Calculated properties

According to optB88-vdW//r²SCAN+rVV10, the reaction C3H7O* → C3H6O + H* at a full inhibitor layer of isopropanol (bound by iPrOH → C3H7O* + ½ H2; 4.0 per nm²) on bare W(110) (1.48 nm² cell) (remark: r2SCAN+rVV10 missed its lab check on layers' densities and losses) has an activation energy barrier of 1.05 eV, a heat of reaction at the DFT energy level (ΔE), to adsorbed products of 0.39 eV, a ΔE$_{rxn}$ to the separated products of 1.71 eV and a by-product desorption energy of 1.32 eV.